DFT results

According to HSE06, a pair made of a vacant Hf site and a vacant O site in ferroelectric orthorhombic HfO2 (charge -3, spin 1/2, on the O site with 3 Hf at a mean 2.10 Å, about C1 symmetry, nucleus: Hf with 6 O at 2.01 to 2.24 Å, 3.5 Å from the atom with the most spin) (remark: hardly checked against measurements for such a metal; the electron may be partly the host's own; the orbital term is left out, and may be large; the isotropic part lacks core polarization) has a principal ¹⁷⁷Hf hyperfine value (smallest in size) of 135 MHz, a principal ¹⁷⁷Hf hyperfine value (middle in size) of 141 MHz and a principal ¹⁷⁷Hf hyperfine value (largest in size) of 176 MHz.